Compound & Space group & Functional & Electron density of states mass [m_e] & Effective density of conduction states at 300 K [per cm³] & Distance to the next conduction band [eV] & Hole mass [m_e] & Hole density of states mass [m_e] & Effective density of valence states at 300 K [per cm³] \\
\hline
SrYON & Pbcm, #57 & r2SCAN meta-GGA & 0.44 & 7.3e+18 & 0.14 & 0.55 & 1.3 & 3.7e+19 \\